Crystal & Case & Theory & Remark & Harmonic wavenumber [cm-1] \\
\hline
(101)-oriented alpha-cristobalite SiO$_2$ with 4.9 Q3 Si-OH surface sites per nm² & band of the O-C stretch of CH bonded to two C and O (mixed with the Si-O stretch of OH bonded to Si; the lower in wavenumber of 2 such; one mode per cell) at the reacting site after the step O-SiMe3* + [AlMe2(OiPr)]2 → O-Al2Me3(OiPr)2* + SiMe4 (earlier: SiMe3(NMe2) binds at O-H and loses NMe2 as HNMe2), simulation cell of 1.6 nm² & rev-vdW-DF2 & such values missed their lab check in r2SCAN+rVV10; the product may have lower forms & 937 \\